* Si (Fd-3m), interstitial Al at the 90° Shockley partial, Burgers vector 1/6⟨112⟩, line along ⟨110⟩, glide plane (111), core structure: glide set, with the single-period reconstruction, one defect per 15.4 Å of line: DFT-r2SCAN (remark: this method missed its lab check; the clean core has a lower form, which was corrected for) binding energy to the dislocation in charge state +1 (positive = attractive) 0.92 eV
* shorted thin-film capacitor of wurtzite-structured Al0.67Sc0.33N(0001) with Ti-terminated TiN(111) as top and bottom electrodes, 8 cation planes thick, ordered alloy with zigzag chains of the rarer cation, rock-salt TiN strained to fit the film, single domain, with Si in place of all the outermost cations at its top interface, polarized away from the top interface: r2SCAN+rVV10 (remark: not checked against measurements; the electrode is strained by up to 5.6%; an interface reacted) out-of-plane strain at the film centre with respect to bulk constrained to the same in-plane lattice 1.2 %
* otherwise hydrogen-terminated Ge(110) surface, band of the twist of SiH2 bonded to C and Ge (mixed with the rock of CH3 bonded to Si; one mode per cell) at the reacting site after the step SiH3CH3(g) → SiH2CH3* + H* (at two bonded surface atoms (bare Ge and bare Ge)), 1.4 nm² surface cell: r2SCAN+rVV10 (remark: not checked against measurements; the product may have lower forms) I_IR per cell (E ⊥ surface) 0.4 km/mol
* MgO (Fm-3m), recoiling O atom, bonded to 6 Mg, 184-atom cell at 0 K, kicked about 3° off [211], 33° from pointing at a bonded neighbour, on a line that passes 1.1 Å from the Mg atom 1.8 Å ahead, one trajectory after a recoil of 42.8 eV: PBEsol on r2SCAN geometries (remark: not checked against measurements) excess potential energy ΔE_pot over the pristine lattice at the trajectory's highest-energy snapshot 31.40 eV
* unsupported (101) nanosheet comprising 8 cationic layers of orthorhombic Pca21-Hf0.5Zr0.5O2, c as the polar axis, Hf and Zr alternating plane by plane, each face of the 37 Å² slab cell carrying 1 × (NH instead of O): r2SCAN+rVV10 (remark: not checked against measurements; includes the effect of the field from its faces' net charge; it may have no barrier to the lower form; only metastable) surface excess energy per unit area, averaged over the top and bottom surfaces and referenced to the crystal and free NH3 and H2O at 0 K 2.632 J/m², formation energy relative to bulk monoclinic P21/c and gas-phase NH3 and H2O at 0 K 794.5 meV per cation, energy relative to the most stable structure found for this film 40 meV per cation
* gaseous InMe2(GeH3), name: (germyl)dimethylindium: binary-encounter-Bethe (BEB) theory on G0W0 levels//ωB97X-D3(BJ) (remark: not checked against measurements) Maxwellian-averaged ionization rate coefficient at an electron temperature of 2 eV 6.2e-16 m³/s, Maxwellian-averaged ionization rate coefficient at an electron temperature of 3 eV 4.5e-15 m³/s, Maxwellian-averaged ionization rate coefficient at an electron temperature of 5 eV 2.7e-14 m³/s, Maxwellian-averaged ionization rate coefficient at an electron temperature of 10 eV 1.3e-13 m³/s
* hydroxylated monoclinic HfO2(-111), with 2.3 terminal OH and 2.3 bridging OH per nm², band of the Hf-Cl stretch of Cl bonded to Hf (2 modes per cell) at the reacting site after the step O-HfCl3* + H2O → O-HfCl2(OH)* + HCl (earlier: HfCl4 binds at O-H and loses Cl as HCl), 1.3 nm² cell: DFT-PBEsol (remark: such values missed their lab check in r2SCAN+rVV10; the product may have lower forms; less sure, as it couples to atoms that were held) ω_harm (intensity-weighted mean) 352 cm-1
* (111)-oriented TiN with one NH on every N site of the next growth layer, surface N atom (bonded to 2 H and 3 Ti; donating an H bond to Cl; 0.2 Å above the adsorbate-free surface's top heavy atom) beside reacted HCl (split into Cl (with no bond to the surface) and H (on N)), at a coverage of 1.08/nm²: r2SCAN on r2SCAN+rVV10 geometries (remark: an idealized termination; other products may be lower) Q_Bader of N (ground state) -1.51 e, Bader charge of N with the core hole (hole charge included) -1.36 e
* orthorhombic Pmc2₁ MgZnO2 with Ga at 2.6×10²¹ cm⁻³ on 12.5% of Zn sites, ordered-alloy model without spin-orbit coupling, periodic arrangement of neutral dopant atoms, undoped bulk r2SCAN cell dimensions: DFT-r2SCAN (remark: the same calculation in HSE06 missed its lab check) E_F − E_VBM 4.113 eV, optical band gap widening 1.482 eV, electron conductivity effective mass 0.603 m_e, unscreened free-carrier plasma energy 2.46 eV
* the reaction Cu(Cp)* → Cu* + (Cp)* on Al/Cu-terminated η2-CuAl(001) (axes b < c < a): rev-vdW-DF2 d_TS(Cu-C), breaking bond 2.72 Å, imaginary frequency of the transition state (magnitude, rigid slab) 53 cm-1, transition-state net Bader charge of the adsorbate -1.33 e, ZPE(TS) − ZPE(reactant state) -0.04 eV
* Si-O bond-breaking reaction in wet etching of borosilicate glass (modeled as a Si(OH)3-OB(OH)2 cluster) by aqueous H2PO4⁻, associative attack at 1 molar etchant, with 3 more water molecules included explicitly: PBE0-D3(BJ)/SMD//B3LYP-D4 (remark: this method missed its lab check) complexation free energy at 25 °C (reactant complex minus separated reactants) -6.9 kJ mol⁻¹, first transition-state free energy referenced to the reactants at infinite separation (silicon–oxygen bond formation, 25 °C) 23.6 kJ mol⁻¹, ΔG of the adduct intermediate with respect to the separate reactants at 25 °C 20.0 kJ mol⁻¹, ΔG‡ of the second TS (Si–O scission with H transfer, 25 °C) measured from the separated reactants 45.9 kJ mol⁻¹, G_rel of the product complex (25 °C, reference: infinitely separated reactants) -2.1 kJ mol⁻¹
* non-crystalline In–Ga–Zn oxide with [In]:[Ga]:[Zn] = 1:2:1, O atom (bonded to 2 Ga and 1 Zn; to 3 Ga and 1 Zn without the defect; 2.26 Å from the defect) at an O vacancy (charge +2; the missing O was bonded to 1 In, 2 Ga and 1 Zn; nearest metals In at 2.2 Å, Ga at 2.3 Å, Ga at 2.3 Å, Zn at 2.4 Å and Ga at 3.2 Å): DFT-r2SCAN (remark: such values missed their lab check; a learned potential made the glass; includes a lasting rearrangement of the glass) ¹⁷O quadrupole coupling constant (C_Q) 5.37 MHz, η (EFG) 0.31